DFT results

amorphous-phase InGaZnO4, O atom (bonded to 2 In and 1 Ga; 3.60 Å from the defect) at interstitial H (charge +1; as a hydroxyl; nearest metals Zn at 2.3 Å, Ga at 2.4 Å, Zn at 2.8 Å, In at 3.0 Å and Ga at 3.1 Å) / HSE06 on r2SCAN geometries (remark: such values missed their lab check; a learned potential made the glass; the structure isn't a minimum in HSE06; includes a lasting rearrangement of the glass) / electric quadrupole coupling constant C_Q of the O-17 nucleus 4.23 MHz